Simulation summary

1. SnHgSe2, two-dimensional structure: DFT (LDA) (remark: doubtful) EA 4.59 eV
2. SnZnSe2, two-dimensional structure, +1.2% equibiaxial in-plane strain: DFT-PBEsol (remark: doubtful) EA 4.12 eV
3. Pt3S2Te2Se2, sheet, -1% biaxial strain in its plane: DFT-PBEsol EA 4.41 eV
4. C3NH5I, two-dimensional structure, using the C3NH5Br cell parameters: DFT-HSE06 EA 2.46 eV